DFT results

HSE06 hybrid DFT gives BaCdIrZn6 (P3m1) a heat of formation of -0.05 eV atom⁻¹.
GGA-PBEsol predicts that Ta2W3Ni (C2) (at 8 GPa) has a calculated energy gap of 0.00 eV.